DFT results

[MACE-MPA-0 (machine-learned potential)] Ti₂V₂Si₂C [Cm]: energy of formation = -0.48 eV/atom